According to DFT-PBEsol, a sheet of AlOCl has an IP of 8.1 eV.
According to DFT-r2SCAN, a (010) film of TlF (about 9 Å thick, with Cs for the outermost Tl) has an IP of 4.5 eV.
At the DFT-PBEsol level, a (010)-oriented monoclinic SnGe4Te5 surface (space group Cm, no. 8) (film 6.3 angstroms in thickness) shows an IP of 4.7 eV.
At the DFT-HSE06 level, the (11-20) surface of HgZn3Se4 (space group P3m1) (6.1 Å film) shows an IP of 6.3 eV.
At the DFT-r2SCAN level, a (10-10)-oriented hexagonal PbSe surface (space group P63/mmc, no. 194) (film 7.3 angstroms in thickness) shows an IP of 5.0 eV.
According to mTASK, a (001)-oriented monoclinic AuAlS2 surface (space group C2/c, no. 15) (film 14.6 angstroms in thickness) has an IP of 5.6 eV.
At the DFT-PBEsol level, a (010)-oriented orthorhombic CsVO3 surface (space group Pbcm, no. 57) (film 18.2 angstroms in thickness) shows an IP of 6.0 eV.
At the PBEsol+D3 level, a (001) film of CsAgCl2 (thickness ≈ 11 Å, Cu substituted for the outermost Ag) shows an IP of 3.9 eV.
At the v2-sregTM level, a sheet of rhombohedral TiS2 (space group R3m, no. 160) (5 layers thick) (remark: doubtful: the smearing may have much effect on the result) shows an IP of 6.3 eV.
At the DFT-PBEsol level, a (10-10)-oriented trigonal Cs3ClBr2 surface (space group P-3m1, no. 164) (film 13.0 angstroms in thickness) shows an IP of 4.9 eV.
According to r2SCAN+rVV10, a (11-20)-oriented rhombohedral MgLa2MnO6 surface (space group R-3, no. 148) (film 8.2 angstroms in thickness) has an IP of 6.0 eV.
According to mBEEF, a (100)-oriented tetragonal Al2BP2As surface (space group I-4m2, no. 119) (film 9.1 angstroms in thickness) has an IP of 5.4 eV.